First-principles data

| crystal | case | functional | remark | log10 of the reaction rate per free site in s⁻¹ from the gas phase at 1 Torr and 25 °C | log10 of the reaction rate per free site in s⁻¹ from the gas phase at 1 Torr and 250 °C | log10 of the reaction rate per free site in s⁻¹ from the gas phase at 1 Torr and 600 °C | common logarithm of the rate coefficient in s⁻¹ for crossing the barrier from the adsorbed state at 25 °C |
|---|---|---|---|---|---|---|---|
| β-Si₃N₄(0001) surface with 6.0 F atoms and 6.0 NH groups per nm² | etch step (*N)2(*NH)SiF + HF(g) → (*N)2SiF2···*NH2 (HF adding across the Si-N back bond (to *NH)), in-plane cell area of 1.50 nm² | transition-state theory on HSE06-D3(BJ)//r2SCAN+rVV10 with a ωB97M-V cluster correction | r2SCAN+rVV10 missed its lab check on barriers | -16.1 | -8.3 | -4.0 | -9.6 |